First-principles data

Compound & Symmetry & System & Theory & Remark & Result \\
\hline
TiP2S6 & Fdd2, orthorhombic & - & PBEsol & - & energy of formation -0.6 eV/atom \\
SrMg2N2 & P4mm, tetragonal & -1.5% uniaxial strain along [100], other dimensions held & AM05 & - & hole mass (harmonic mean over directions) 1.104 m_e; energy relative to the unstrained cell 2.048 meV/atom; uniaxial stress, positive in tension -2.763 GPa \\
cubic perovskite SrNbO3 & Pm-3m & at 5 GPa & PBE & without LO-TO splitting & top optical phonon 620 cm-1 \\
Zr4PtZn & C2/m, monoclinic & +2% uniaxial strain along [100] & PET-OMat-S (machine-learned potential) & - & energy relative to the unstrained cell 1.323 meV/atom; uniaxial stress, positive in tension 1.003 GPa \\